Simulation summary

KSrCO3F (P-6m2), +4.5% uniaxial strain along [0001], other dimensions held / PBEsol (remark: doubtful) / hole mass (harmonic mean over directions) 1.790 m_e
monoclinic Na<sub>2</sub>CO<sub>3</sub>, +3% (001) biaxial strain, out-of-plane dimension fixed / LDA (remark: doubtful) / hole mass (harmonic mean over directions) 3.249 m_e
Zn<sub>5</sub>S<sub>3</sub>Se<sub>2</sub> (Cm, monoclinic) / PBE / hole mass (harmonic mean over directions) 0.308 m_e
Al<sub>3</sub>AsSb<sub>2</sub> (P3m1, trigonal) / LDA / hole mass (harmonic mean over directions) 0.199 m_e / shear modulus (Hill average) 34.69 GPa / Young's modulus (Hill average) 87.40 GPa / elastic constant C11 112.0 GPa / elastic constant C12 37.06 GPa
W2SSe3, sheet, -0.8% uniaxial strain in its plane, at right angles to a shortest lattice vector / r2SCAN / hole mass (harmonic mean over directions) 0.423 m_e / energy relative to the unstrained cell 0.850 meV/atom / uniaxial stress, positive in tension -1.055 N/m
YSc<sub>2</sub>InN<sub>4</sub> (I4/mmm, tetragonal) / PBEsol (remark: doubtful) / hole mass (harmonic mean over directions) 0.434 m_e
Tl3AsSe3 (R3m), -2% biaxial strain in the (10-10) plane / PBE / hole mass (harmonic mean over directions) 0.609 m_e / energy relative to the unstrained cell 1.166 meV/atom / mean in-plane stress, positive in tension -0.355 GPa
SrCaSn<sub>2</sub>O<sub>6</sub> (P4/mmm, tetragonal) / PW91 (remark: doubtful) / hole mass (harmonic mean over directions) 1.043 m_e
Sr<sub>2</sub>BiTaO<sub>6</sub> (Pmm2, orthorhombic) / PBEsol (remark: doubtful) / hole mass (harmonic mean over directions) 1.156 m_e
Tl<sub>4</sub>Ga<sub>4</sub>SSe<sub>7</sub> (P3m1, trigonal) / r²SCAN+D3(BJ) / hole mass (harmonic mean over directions) 0.301 m_e
Al<sub>2</sub>AsSb (P3m1, trigonal) / r²SCAN+D3(BJ)-ATM / hole mass (harmonic mean over directions) 0.272 m_e / shear modulus (Hill average) 37.69 GPa / Young's modulus (Hill average) 94.87 GPa / elastic constant C11 121.3 GPa / elastic constant C12 39.35 GPa
SiO<sub>2</sub> (C2/c, monoclinic), uniaxial [010] strain of -4.5%, laterally clamped / GLLB-SC (remark: doubtful) / hole mass (harmonic mean over directions) 4.325 m_e
ZrPtS4 (P-3m1) / PBEsol (remark: doubtful) / hole mass (harmonic mean over directions) 0.902 m_e
CdSnCl<sub>4</sub> (C2/m, monoclinic), in the unit cell of PbSnCl<sub>4</sub> / rev-vdW-DF2 (remark: doubtful) / hole mass (harmonic mean over directions) 2.521 m_e
CdMg<sub>6</sub>Se<sub>2</sub>Te<sub>5</sub> (R3m, rhombohedral) / LDA / hole mass (harmonic mean over directions) 0.349 m_e
GaYN<sub>2</sub> (P3m1, trigonal) / PBE (remark: doubtful) / hole mass (harmonic mean over directions) 1.742 m_e
WMoS2Se2 (Cm) / r²SCAN+rVV10 / hole mass (harmonic mean over directions) 0.779 m_e
In<sub>4</sub>Se<sub>3</sub>S (R3m, rhombohedral) / PBE+D3(BJ) / hole mass (harmonic mean over directions) 0.125 m_e
YSc<sub>2</sub>Al<sub>2</sub>N<sub>5</sub> (Imm2, orthorhombic) / LDA / hole mass (harmonic mean over directions) 0.395 m_e
InGa3Se3S (P3m1), at 2 GPa / LDA+SOC / hole mass (harmonic mean over directions) 0.216 m_e
InAl<sub>2</sub>P<sub>3</sub> (Cm, monoclinic) / PBE / hole mass (harmonic mean over directions) 0.374 m_e
WMoSe2Te2 (P-6m2) / SCAN (remark: doubtful) / hole mass (harmonic mean over directions) 0.556 m_e
Cs<sub>3</sub>BrI<sub>2</sub> (C2/m, monoclinic), P = 3 GPa / PBEsol (remark: doubtful) / hole mass (harmonic mean over directions) 0.847 m_e
LaBiAl<sub>2</sub>O<sub>6</sub> (P4<sub>2</sub>/mcm, tetragonal), P = 16 GPa / PBEsol / hole mass (harmonic mean over directions) 0.729 m_e